First-principles data

DFT (r2SCAN) predicts that ordered ZrGe0.5Si1.5 (space group Pmma, No. 51) has a theoretical band gap of 0.00 eV.